DFT results

Formula & Symmetry & Case & Method & Remark & Result \\
\hline
TiRuSi & #62 & r²SCAN geometry, b < a < c setting & LAK + Boltzmann transport with a constant mean free path & the same calculation in r2SCAN missed its lab check; the mean Hall coefficient's sign depends on the scattering that is assumed & ordinary RH at 295 K (H ∥ a, low-field limit, negative if electron-like) 12.1 ×10⁻¹⁰ m³/C; low-field Hall coefficient R0 for H ∥ b at T = 295 K -20.4 ×10⁻¹⁰ m³/C; low-field ordinary Hall coeff. (295 K, B ∥ c, n-type negative) -25.8 ×10⁻¹⁰ m³/C; direction-averaged ordinary low-field Hall coefficient RH at 295 K (negative for electrons) -11.4 ×10⁻¹⁰ m³/C \\
YPtAl & #62 & r²SCAN geometry, b < a < c setting & r2SCAN+SOC + Boltzmann transport with a constant mean free path & the same calculation in r2SCAN missed its lab check; the mean Hall coefficient's sign depends on the scattering that is assumed & ordinary RH at 295 K (H ∥ a, low-field limit, negative if electron-like) 0.544 ×10⁻¹⁰ m³/C; low-field Hall coefficient R0 for H ∥ b at T = 295 K -2.56 ×10⁻¹⁰ m³/C; low-field ordinary Hall coeff. (295 K, B ∥ c, n-type negative) 1.47 ×10⁻¹⁰ m³/C; direction-averaged ordinary low-field Hall coefficient RH at 295 K (negative for electrons) -0.184 ×10⁻¹⁰ m³/C \\
ScAlGe & #63 & structure optimized with r2SCAN, axes chosen so that b > c > a & PBEsol + Boltzmann transport with a constant mean free path & the same calculation in r2SCAN missed its lab check; a component's sign depends on the scattering that is assumed & ordinary RH at 295 K (H ∥ a, low-field limit, negative if electron-like) 2.02 ×10⁻¹⁰ m³/C; low-field Hall coefficient R0 for H ∥ b at T = 295 K -0.498 ×10⁻¹⁰ m³/C; low-field ordinary Hall coeff. (295 K, B ∥ c, n-type negative) 8.91 ×10⁻¹⁰ m³/C; direction-averaged ordinary low-field Hall coefficient RH at 295 K (negative for electrons) 3.48 ×10⁻¹⁰ m³/C \\
CaCu5-type SrCu5 & P6/mmm & r2SCAN structure & PBEsol + Boltzmann transport with a constant mean free path & the same calculation in r2SCAN missed its lab check; a component's sign depends on the scattering that is assumed & ordinary RH at 295 K (H ∥ a, low-field limit, negative if electron-like) -0.240 ×10⁻¹⁰ m³/C; low-field ordinary Hall coeff. (295 K, B ∥ c, n-type negative) -2.56 ×10⁻¹⁰ m³/C; direction-averaged ordinary low-field Hall coefficient RH at 295 K (negative for electrons) -1.01 ×10⁻¹⁰ m³/C \\
LaRh3B2 & #191 & r²SCAN geometry & r2SCAN+SOC + Boltzmann transport with a constant relaxation time & the same calculation in r2SCAN missed its lab check on Hall coefficients for a constant mean free path; so anisotropic that a polycrystal's value can lie far from the mean & ordinary RH at 295 K (H ∥ a, low-field limit, negative if electron-like) 2.32 ×10⁻¹⁰ m³/C; low-field ordinary Hall coeff. (295 K, B ∥ c, n-type negative) 8.80 ×10⁻¹⁰ m³/C; direction-averaged ordinary low-field Hall coefficient RH at 295 K (negative for electrons) 4.48 ×10⁻¹⁰ m³/C \\
V2B3 & Cmcm & r2SCAN structure, axes c < a < b & PBEsol + Boltzmann transport with a constant mean free path & the same calculation in r2SCAN missed its lab check; the mean Hall coefficient's sign depends on the scattering that is assumed & ordinary RH at 295 K (H ∥ a, low-field limit, negative if electron-like) 0.090 ×10⁻¹⁰ m³/C; low-field Hall coefficient R0 for H ∥ b at T = 295 K 0.690 ×10⁻¹⁰ m³/C; low-field ordinary Hall coeff. (295 K, B ∥ c, n-type negative) 1.00 ×10⁻¹⁰ m³/C; direction-averaged ordinary low-field Hall coefficient RH at 295 K (negative for electrons) 0.594 ×10⁻¹⁰ m³/C \\
TiPdGe & #62 & r²SCAN geometry, b < a < c setting & HSE06 + Boltzmann transport with a constant mean free path & the same calculation in r2SCAN missed its lab check; its Fermi surface is small, so slight doping could change this greatly; this method found a gap on its coarse mesh, which may be false & ordinary RH at 295 K (H ∥ a, low-field limit, negative if electron-like) 59.2 ×10⁻¹⁰ m³/C; low-field Hall coefficient R0 for H ∥ b at T = 295 K 128 ×10⁻¹⁰ m³/C; low-field ordinary Hall coeff. (295 K, B ∥ c, n-type negative) 56.1 ×10⁻¹⁰ m³/C; direction-averaged ordinary low-field Hall coefficient RH at 295 K (negative for electrons) 81.1 ×10⁻¹⁰ m³/C \\
Li3Pb & #225 & r²SCAN geometry & LAK + Boltzmann transport with a constant mean free path & the same calculation in r2SCAN missed its lab check & ordinary RH (295 K, B → 0) 2.44 ×10⁻¹⁰ m³/C \\
C54 TiSi2 & #70 & structure optimized with r2SCAN, axes chosen so that c > b > a & HSE06 + Boltzmann transport with a constant relaxation time & the same calculation in r2SCAN missed its lab check on Hall coefficients for a constant mean free path; the mean Hall coefficient's sign depends on the scattering that is assumed & ordinary RH at 295 K (H ∥ a, low-field limit, negative if electron-like) 0.027 ×10⁻¹⁰ m³/C; low-field Hall coefficient R0 for H ∥ b at T = 295 K -1.36 ×10⁻¹⁰ m³/C; low-field ordinary Hall coeff. (295 K, B ∥ c, n-type negative) -0.773 ×10⁻¹⁰ m³/C; direction-averaged ordinary low-field Hall coefficient RH at 295 K (negative for electrons) -0.701 ×10⁻¹⁰ m³/C \\
VIr3 & Pm-3m & r2SCAN structure & HSE06 + Boltzmann transport with a constant mean free path & the same calculation in r2SCAN missed its lab check & ordinary RH (295 K, B → 0) -0.391 ×10⁻¹⁰ m³/C \\
Ca2Pd2Ga & #15 & relaxed using the r2SCAN functional, b the shortest axis and a the longest & LAK + Boltzmann transport with a constant mean free path & the same calculation in r2SCAN missed its lab check; the mean Hall coefficient's sign depends on the scattering that is assumed; so anisotropic that a polycrystal's value can lie far from the mean & direction-averaged ordinary low-field Hall coefficient RH at 295 K (negative for electrons) 5.48 ×10⁻¹⁰ m³/C \\
Ca5Pt3 & #140 & r²SCAN geometry & LAK + Boltzmann transport with a constant mean free path & the same calculation in r2SCAN missed its lab check & ordinary RH at 295 K (H ∥ a, low-field limit, negative if electron-like) 1.13 ×10⁻¹⁰ m³/C; low-field ordinary Hall coeff. (295 K, B ∥ c, n-type negative) 1.57 ×10⁻¹⁰ m³/C; direction-averaged ordinary low-field Hall coefficient RH at 295 K (negative for electrons) 1.27 ×10⁻¹⁰ m³/C \\
body-centered cubic Na & - & r²SCAN geometry & r2SCAN + Boltzmann transport with a constant relaxation time & this method missed its lab check on Hall coefficients for a constant mean free path & ordinary RH (295 K, B → 0) -2.35 ×10⁻¹⁰ m³/C \\
Pd7Se2 & #14 & r²SCAN geometry, b < a < c setting & LAK + Boltzmann transport with a constant relaxation time & the same calculation in r2SCAN missed its lab check on Hall coefficients for a constant mean free path; the mean Hall coefficient's sign depends on the scattering that is assumed & direction-averaged ordinary low-field Hall coefficient RH at 295 K (negative for electrons) 0.682 ×10⁻¹⁰ m³/C \\
NiHg4 & #229 & r²SCAN geometry & PBEsol + Boltzmann transport with a constant relaxation time & the same calculation in r2SCAN missed its lab check on Hall coefficients for a constant mean free path & ordinary RH (295 K, B → 0) 5.03 ×10⁻¹⁰ m³/C \\
SrCa2In2Ge & Cmcm & r2SCAN structure, axes a < b < c & LAK + Boltzmann transport with a constant relaxation time & the same calculation in r2SCAN missed its lab check on Hall coefficients for a constant mean free path; so anisotropic that a polycrystal's value can lie far from the mean & ordinary RH at 295 K (H ∥ a, low-field limit, negative if electron-like) 19.6 ×10⁻¹⁰ m³/C; low-field Hall coefficient R0 for H ∥ b at T = 295 K -4.99 ×10⁻¹⁰ m³/C; low-field ordinary Hall coeff. (295 K, B ∥ c, n-type negative) -11.4 ×10⁻¹⁰ m³/C; direction-averaged ordinary low-field Hall coefficient RH at 295 K (negative for electrons) 1.05 ×10⁻¹⁰ m³/C \\